Simulation summary

formula & space group & theory & result \\
\hline
Cd1 Mg2 O3 & P2/m, no. 10 & rSCAN & strong-absorption onset (α = 10 μm⁻¹) 3.930 eV; reflectance at 589 nm 10.54 %; n(589 nm) 1.961; optical constant k at λ = 589 nm 0.000; n(193 nm) 2.012; optical constant k at λ = 193 nm 0.668 \\
Rb1 Rh1 S2 & R3m, no. 160 & PET-OMAD-S (machine-learned potential) & G_H 35.20 GPa; polycrystalline Young's modulus (Hill) 90.44 GPa; c11 130.4 GPa; c12 53.27 GPa; c13 40.97 GPa; c33 105.0 GPa \\
K2BrI & P4/mmm & r2SCAN & Debye temperature from elastic constants 154.0 K \\
Ca1 Se3 Sn2 & Immm, no. 71 & SOGGA & cell volume per atom 26.0 Å³/atom \\